Calculated properties

compound & space group & theory & remark & net magnetization [Bohr magnetons per atom] \\
\hline
Rb2NaIrH6 & Fm-3m & r²SCAN+rVV10 & - & 0.00 \\
KPbCl3 & Pnma & r²SCAN+rVV10 & - & 0.00 \\
Lu4AgCu3O12 & Pm & DFT (r2SCAN) & - & 0.00 \\
Sr2CoO3F & Cmmm & DFT (r2SCAN) & - & 0.00 \\
Ag2Te4IBr & C2 & r²SCAN+rVV10 & - & 0.00 \\
Rb2VCl6 & I4/mmm & r²SCAN+U+rVV10 & the magnetic order is undecided & 0.11 \\
Mn2Si2P & P-4c2 & DFT (PBE) & - & 0.20 \\
Ta5Os2Cu & I4/mmm & DFT (PBE) & - & 0.00 \\
Li3TiV2O6 & C2/m & r²SCAN+U & - & 0.00 \\
LiNbO3-type lithium osmate & R3c & r²SCAN+rVV10 & - & 0.00 \\
NbFeSb & F-43m & DFT (PBE) & - & 0.00 \\
MoAl3 & C2/m & DFT (r2SCAN) & - & 0.00 \\
LaPt2O4 & I41/a & DFT (r2SCAN) & - & 0.00 \\
CsNaPtP2 & Cmcm & r²SCAN+rVV10 & - & 0.00 \\
Mn3B4 & Immm & DFT (r2SCAN) & - & 1.00 \\
lithium niobate & R-3c & DFT (PBE) & - & 0.00 \\
Ta2N3 & Cmcm & DFT (r2SCAN) & - & 0.00 \\
SbNH3Cl5 & P1 & r²SCAN+D4 & - & 0.00 \\
BaZnGe & P63/mmc & DFT (r2SCAN) & - & 0.00 \\
Ca2MnNiSi2 & P4/nmm & DFT (r2SCAN) & - & 0.00 \\
AgMnCl4 & R-3 & r²SCAN+U & - & 0.67 \\
magnesium metavanadate & I4/mmm & DFT (r2SCAN) & - & 0.00 \\
divanadium hydride & I41/amd & DFT (r2SCAN) & - & 0.00 \\
CoNi14In7 & C2/m & DFT (PBEsol) & - & 0.00 \\
Nb2Ru3SnGe & R3m & DFT (r2SCAN) & - & 0.00 \\
Cs2AgF6 & Cmcm & DFT (r2SCAN) & the magnetic order is undecided & 0.11 \\
NaCrP2Se6 & C2 & r²SCAN+rVV10 & the magnetic order is undecided & 0.30 \\
K2Mn3V2O9 & P-3m1 & r²SCAN+U & the magnetic order is undecided & 0.31 \\
cadmium bromide & P-3m1 & HSEsol & - & 0.00 \\
Hf5Nb2Te4 & I4mm & r²SCAN+rVV10 & - & 0.00 \\
Ir3Ge7 & Im-3m & DFT (r2SCAN) & - & 0.00 \\
LaHgCd & P63/mmc & DFT (PBEsol) & - & 0.00 \\